Simulation summary

According to revPBE, a two-dimensional crystal of Hf1 Mo1 S6 Sn1 (remark: doubtful: the gap is so narrow that the bands may be inverted) has a conduction-band effective mass of 0.43 m0.
According to HSEsol, Vac_Sc⁰ in orthorhombic In2 N3 Sc1 (space group Cmc2₁, #36) (24-atom cell) has a cell spin magnetic moment of 3 Bohr magnetons and a maximum spin magnetic moment on a single atom of 0.655 Bohr magnetons.
At the PBE+D3(BJ) level, B_Si (site 3 of 7) in 21R-SiC (4.76% B) shows a calculated largest spacing between adjacent energy levels near the Fermi level of 1.440 eV and a calculated E_LUMO − E_HOMO of 0.000 eV. Measurements on undoped SiC (21R, R3m) find a band gap of 2.86 eV (4.2 K, indirect, exciton gap (exciton binding energy not added)).
According to DFT (LDA), trigonal Hf2 S6 Zr1 (space group P-31m, #162) (remark: doubtful: it includes the strain energy of another functional's geometry) has an E_f of -1.70 eV/atom.